First-principles data

Formula	Symmetry	System	Theory	Remark	Result
SrCoN3	C2/m	at 300 K	r2SCAN	-	lattice thermal conductivity within one 100 nm grain (a) 2.5 W/(m K); lattice thermal conductivity within one 100 nm grain (b) 1.2 W/(m K); lattice thermal conductivity within one 100 nm grain (c) 1.9 W/(m K)
Ce2Ir3Cu	R-3m	-	r2SCAN	-	field gradient Vzz (Ir) 28.4 ×10²¹ V/m²; field gradient's asymmetry (Ir) 0.75; quadrupole coupling size (Ir) 560 MHz; highest NQR line (Ir) 306 MHz
Ca₃Pu₂TiN₆	Cm	-	r2SCAN	-	nearest neighbours (Ti–N) 2.04 Å; nearest neighbours (Pu–N) 2.31 Å; nearest neighbours (Ca–N) 2.44 Å
KV(HPO₃)₂	Cmc2₁	-	r²SCAN+U	-	rms displacement at 298 K (H, a) 0.176 Å; rms displacement at 298 K (H, b) 0.177 Å; rms displacement at 298 K (H, c) 0.121 Å; rms displacement at 298 K (P, a) 0.075 Å; rms displacement at 298 K (P, b) 0.077 Å; rms displacement at 298 K (P, c) 0.092 Å
La2MgTiO6	P21/c	on the r2SCAN structure	G0W0 and the Bethe-Salpeter equation, for the lowest exciton, which may be dark or indirect	-	calculated optical gap 4.42 eV
amorphous Al₀.₉Mg₀.₁O₁.₄₅/monolayer MoSe₂ heterojunction	-	-	r2SCAN	a learned potential made the glass; this method failed its lab check	insulator density 3.007 g/cm³; insulator's optical permittivity 2.719
Y₆MoO₁₂	R3̄	point defect Moᵢ	r²SCAN with HSE06 band edges	further charges may be stable	unpaired electrons (charge +2) 2
LaCo5Ga7	Imm2	-	r²SCAN with spin–orbit coupling	-	orbital moments (spins along b, La) -0.010 μB; orbital moments (spins along c, La) -0.006 μB
CaFeO₂I	C2/m	-	r²SCAN with spin–orbit coupling	-	magnetic anisotropy constant 0.13 MJ/m³; magnetic anisotropy energy 0.087 meV per magnetic atom
SrMn₂Pt₃	P6/mmm	-	r2SCAN	-	field gradient Vzz (Pt) -21.9 ×10²¹ V/m²; field gradient's asymmetry (Pt) 0.21
As₂Te₂S	R3̄m	n-type conduction	HSE06 with spin–orbit coupling	-	highest power factor over relaxation time (with a coefficient of at least 100 microvolt per K, 600 K) 56 ×10¹⁰ W/(m K² s)
ScPd₃ (110) (Pm3̄m)/MgAl₂O₄ (110) (Fd3̄m)	-	-	r²SCAN+rVV10	this method failed a lab check: work of separation	work of separation 1.86 J/m²
In₂(CN₂)₃	R3̄c	absolute temperature 300 K	r2SCAN	-	frequency below which heat is carried in 100 nm grains (50%) 71 cm-1; frequency below which heat is carried in 100 nm grains (90%) 239 cm-1
CsHgN	C2/m	-	r²SCAN+rVV10	-	magnetic moment 0.0 μB per atom
Tl₃Ce₃FeSe₈	R3̄m	-	r²SCAN+rVV10	-	electrons per atom (filled shells, Ce 4f) 1.1; band centre from the Fermi level (filled shells, Ce 4f) -0.50 eV
LiBr (100) (Fm3̄m)/BiOF (001) (P4/nmm)	-	-	r²SCAN+rVV10 with HSE06 band edges	this method missed its lab check	conduction offset (film less substrate) 3.47 eV
TiCoPt₂	I4/mmm	-	r2SCAN	-	field gradient Vzz (Pt) 4.14 ×10²¹ V/m²; field gradient's asymmetry (Pt) 0.00
Y₃AuAl₃	C2/m	Mössbauer signal from 197Au nuclei	r2SCAN	-	quadrupole splitting (Au) 1.99 mm/s; field gradient Vzz (Au) 18.8 ×10²¹ V/m²; field gradient's asymmetry (Au) 0.09
IrMoSe₄	P1	-	r²SCAN+rVV10	-	elastic constant (C24) 3.4 GPa; elastic constant (C25) 0.5 GPa; elastic constant (C26) 0.2 GPa; elastic constant (C34) 28.2 GPa; elastic constant (C35) -0.1 GPa; elastic constant (C36) -1.9 GPa
Rb2As3	Fmmm	-	r²SCAN+rVV10 shifted to the HSE06 gap	-	refractive index at 589 nm 1.62
Sr2MgPd4Sb3	P-4m2	-	r2SCAN	-	elastic constant (C44) 14.2 GPa
MgCd₂Te₃	Cc	point defect Cdᵢ	r²SCAN+rVV10 with HSE06 band edges	further charges may be stable	transition level above valence band (+2/0) 1.56 eV; transition level below conduction band (+2/0) 0.59 eV
Ta₃V₈Ir	R3m	-	r2SCAN	-	field gradient Vzz (Ir) -0.24 ×10²¹ V/m²; field gradient's asymmetry (Ir) 0.00; quadrupole coupling size (Ir) 4.69 MHz; highest NQR line (Ir) 2.35 MHz
LaPdAg₂	Cmcm	-	r2SCAN	-	width of hyperbolic range 0.00 eV